Compound  Symmetry  Functional  Remark  Result
ZnCr2VO6  #1  HSE06  -  calculated minimum direct band gap 2.56 eV
C3H6BiN9O  P21/c  r2SCAN+rVV10  -  average electron effective mass 2.70 m_e
Cu2Ta4O11  #15  r²SCAN  -  average electron effective mass 1.60 m_e
Co2ZnAl3  #123  r²SCAN  metallic, and in good metals electrons carry most of the heat  K/μ 1.69; speed of sound (longitudinal) 6.56 km/s; shear sound velocity 3.78 km/s; average elastic wave velocity v_m 4.19 km/s; Debye characteristic temperature 538 K; minimum lattice thermal conductivity 1.5 W m⁻¹ K⁻¹
Ba2CdS2F2  #115  HSE06  -  calculated minimum direct band gap 3.35 eV; calculated band gap with SOC 3.32 eV
CaCu2SnS4  #121  r2SCAN shifted to the HSE06 gap  -  RI (long-wavelength limit) 2.53; high-frequency relative permittivity 6.40; RI at 589 nm 2.89; birefringence Δn at long wavelengths 0.026; birefringence at 589 nm 0.023; photon energy at which the direct absorption coefficient reaches 1 μm⁻¹ 1.91 eV
LiCr2PaO8  #119  r²SCAN  -  electron occupation of the 3d subshell per chromium atom 3.9; occupied Cr 3d band centre relative to the VBM -4.98 eV; electron occupation of the 6d subshell per protactinium atom 1.6; occupied Pa 6d band centre relative to the VBM -5.02 eV; electron occupation of the 5f subshell per protactinium atom 1.5; occupied Pa 5f band centre relative to the VBM -3.59 eV
C24H24B2O6  P-1  r2SCAN+rVV10 shifted to the HSE06 gap  -  index of refraction at 589 nm for light polarized 46° from the c-axis 1.54; 589 nm refractive index along an indicatrix axis inclined at 28° to a 1.84; refractive index at 589 nm for light polarized at 36° to b 2.12
Ba7Sr8  P42/mnm  r²SCAN  -  V/N 62 Å^3/atom
SrCo2Al3  #63  r²SCAN  -  net spin moment 0.0 μB per atom
Cs3Ca2MgCl9  P-3m1  r2SCAN+rVV10 shifted to the HSE06 gap  -  photon energy at which the direct absorption coefficient reaches 1 μm⁻¹ 7.15 eV; calculated offset of the absorption onset above the band gap 0.27 eV; photon energy at which the direct absorption coefficient reaches 10 μm⁻¹ 7.35 eV; α at 589 nm (direct transitions only) 0.00 per μm; η_max of an ideal 0.5 μm thick solar cell (direct transitions only) 0.0 %
Rb3PbNp2O9  #164  r2SCAN+U  -  V/N 16 Å^3/atom